adsorbed SiH₂F₂ on Mo(321) by rev-vdW-DF2 (remark: some starts fell apart, so it may be short-lived) -> nearest-neighbour Si_ads–Mo_surf distance 2.52 Å, nearest-neighbour H_ads–Mo_surf distance 1.84 Å, longest fluorine-silicon bond length in the adsorbate 1.64 Å, r(Si–H) within the adsorbate 1.74 Å
cyclo[CH(SiH2)CHCHCHCH] adsorbed on Si-terminated tetragonal MoSi2(112) by rev-vdW-DF2 (remark: the surface itself rearranges; some starts fell apart, so it may be short-lived) -> nearest-neighbour Si_ads–Mo_surf distance 2.63 Å, shortest bond from adsorbate Si to surface Si 2.86 Å, nearest-neighbour C_ads–Si_surf distance 1.93 Å, longest silicon-hydrogen bond length in the adsorbate 1.52 Å, r(Si–C) within the adsorbate 1.93 Å, maximum C–C bond distance in the adsorbate 1.56 Å
SiH4 adsorbed on Si-terminated Mo3Si(110) by rev-vdW-DF2 -> nearest-neighbour Si_ads–Mo_surf distance 2.65 Å, shortest bond from adsorbate Si to surface Si 2.76 Å, nearest-neighbour H_ads–Mo_surf distance 1.83 Å, longest silicon-hydrogen bond length in the adsorbate 1.70 Å
adsorbed SiN(CH₃)₂ on Si-terminated Mo₅Si₃(110) by rev-vdW-DF2 -> nearest-neighbour Si_ads–Mo_surf distance 2.42 Å, shortest bond from adsorbate Si to surface Si 2.78 Å, r(C–N) within the adsorbate 1.46 Å, r(N–Si) within the adsorbate 1.71 Å